Simulation summary

aqueous cleavage of the Ge-Ge bond of GeH2-Ge on an edge of a ten-atom cage cut from germanium and capped with H, as on a (100) face (a cluster model of germanium) by HF, 3 added explicit waters, c(etchant) = 1 mol/L, direct no-adduct path instead of the lowest path located by ωB97M-V/C-PCM//B3LYP-D4 (remark: this method missed its lab check; ωB97M-V's barriers for Ge and SiGe are far above those from measured etch rates) => Gibbs energy barrier at 25 °C (largest rise from the reactants or any minimum reached first) 190.1 kJ/mol
the aqueous cleavage of the Si-O bond of Si(CH3)2-O in the ring Si(CH3)2O(SiH2O) (a cluster model of a low-k organosilicate) by OH⁻, 3 further explicit waters, etchant at 1 mol/L, direct path with no adduct by LC-ωPBE-D3(BJ)/SMD//B3LYP-D4 (remark: this method missed its lab check) => Gibbs energy barrier at 25 °C (largest rise from the reactants or any minimum reached first) 42.1 kJ/mol, log10 of the Eyring rate per bond in s⁻¹ (25 °C, 1 mol/L of etchant) 5.4
OH⁻-mediated In–As bond scission in the InAs model cluster In(OH)2(H2O)-AsH2 in water, etchant 1 mol dm⁻³, 1 additional explicit solvent water, hydrolytic cleavage by PBE0-D3(BJ)/SMD//B3LYP-D4 (remark: this method missed its lab check; the metal has fewer neighbors than in many solids, so may react far more easily than its film; the metal may hold too few waters; with so few waters the barrier may be far off; ωB97M-V's barriers on metals are below measured ones) => Gibbs energy barrier at 25 °C (largest rise from the reactants or any minimum reached first) 113.9 kJ/mol, log10 of the Eyring rate per bond in s⁻¹ (25 °C, 1 mol/L of etchant) -7.2
aqueous cleavage of the Ti-N bond of Ti(NH2)3-NHTi(NH2)3 (a cluster model of a nitrogen-rich nitride of Ti) by HCl, 3 additional explicit water molecules, 1 M preassociated etchant, direct pathway without adduct formation by ωB97M-V/SMD//B3LYP-D4 (remark: this method missed its lab check; the metal has fewer neighbors than in many solids, so may react far more easily than its film; the metal may hold too few waters; ωB97M-V's barriers on metals are below measured ones; forms with a further bridge, which can be much lower, were left out) => Gibbs energy barrier at 25 °C (largest rise from the reactants or any minimum reached first) 71.6 kJ/mol, log10 of the Eyring rate per bond in s⁻¹ (25 °C, 1 mol/L of preassociated etchant) 0.3